We ran HSE06 on Ca1 F6 V1 Zn1 in P312 and found that its calculated band gap E_g is 2.93 eV.
We ran rSCAN on tungsten digermanide in I4/mmm and found that its formation energy is 0.12 eV per atom.
When Ag1 W5 in Cmmm (+1% biaxial strain parallel to (001)) is calculated with BEEF-vdW, the average volume per atom is 16.7 Å³/atom.
We ran SevenNet-l3i5 (machine-learned potential) on RbAg2RhF6 in R-3 (+1.6% biaxial strain in the (11-20) plane, other dimensions held) and found that its total energy per atom referenced to zero strain is 2.040 meV per atom and its ⟨σ_∥⟩ (tension positive) is 1.129 GPa.
We ran r2SCAN0 on RbNa2H3 in Immm (+1.5% uniaxial strain along [001], other dimensions held) and found that its calculated minimum direct band gap is 5.107 eV, its total energy per atom referenced to zero strain is 0.453 meV per atom and its uniaxial stress (tension positive) is 0.521 GPa.
We ran LDA on K1 S1 Tl1 in P3m1 and found that its C13 is 17.67 GPa, its C33 is 35.17 GPa, its C44 is 12.99 GPa, its Poisson's ratio from the Hill-averaged bulk and shear moduli is 0.303, its polycrystalline longitudinal elastic wave velocity v_l is 2.684 km s⁻¹ and its polycrystalline shear wave velocity is 1.428 km s⁻¹.
We ran AM05 on Sn2 Ti1 in Fddd and found that its average volume per atom is 20.6 Å³/atom.
We ran mBEEF on B4 Nb1 Ta2 in Immm and found that its formation energy is -0.74 eV per atom.
We ran r²SCAN on Al1 B2 Ga1 N4 in Amm2 (-1.5% biaxial strain parallel to (001)) and found that its total energy per atom referenced to zero strain is 6.281 meV per atom and its ⟨σ_∥⟩ (tension positive) is -7.894 GPa.
When V3P in Pm-3n is calculated with optB88-vdW, the calculated band gap E_g is 0.00 eV.
We ran r²SCAN on chalcopyrite ZnGeAs2 in I-42d (-1% uniaxial strain along [100]) and found that its frequency of the lowest Γ-point optical mode (negative values denote imaginary frequencies) is 74.40 1/cm.
When In3 La4 Pt1 in Pmm2 is calculated with r²SCAN, the frequency of the lowest Γ-point optical mode (negative values denote imaginary frequencies) is -26.90 1/cm.
When germanium ditelluride in P21/c (at a pressure of 6 GPa) is calculated with r2SCAN+D3(BJ)+SOC, the electronic density of states near the Fermi level (within about 0.4 eV) is 0.238 states/eV per atom.
When Cd1 Ir2 Nb1 in P4/mmm is calculated with r²SCAN, the electronic density of states near the Fermi level (within about 0.2 eV) is 0.621 states/eV per atom and the mean Fermi velocity ⟨v_F⟩ is 5.765 10⁵ m/s.
When Al3 Co1 Ge2 Nb3 in P-62m is calculated with SG4, the average volume per atom is 14.9 Å³/atom.
We ran r2SCAN+SOC on Pt1 Sc3 Si2 Zn3 in P-62m and found that its electronic density of states near the Fermi level (within about 0.2 eV) is 0.364 states/eV per atom.